First-principles data

With r2SCAN meta-GGA, we obtain for a (11-20) film of RuAgCu2 (about 8 Å thick) a mean density of states in a window of roughly ±0.2 eV centred on EF of 0.577 states/eV per atom and a DOS spin polarization near EF of -3.01 %.
With r2SCAN meta-GGA, we obtain for Zr6PdTe2 (10-10) (space group P-62m, no. 189) (6.7 Å thick film) a mean density of states in a window of roughly ±0.2 eV centred on EF of 1.540 states/eV per atom.